HSE gives Gd2Nb2PO7 (P1, no. 1) (middle pair) (remark: doubtful: it includes the strain energy of another functional's geometry) a pair interaction energy (negative = attractive) of -3.854 eV. optB88-vdW predicts that Fe8NiGa3 (P1, no. 1) (close pair) (remark: doubtful: it includes the strain energy of another functional's geometry) has a pair interaction energy (negative = attractive) of 0.154 eV. optB88-vdW predicts that Sr2Ca2La4In7Sn (Cm, no. 8) (close pair) (remark: doubtful: it includes the strain energy of another functional's geometry) has a pair interaction energy (negative = attractive) of 0.059 eV. HSE03 predicts that V4SO7 (Imm2, no. 44) (middle pair) (remark: doubtful: it includes the strain energy of another functional's geometry) has a pair interaction energy (negative = attractive) of -2.257 eV.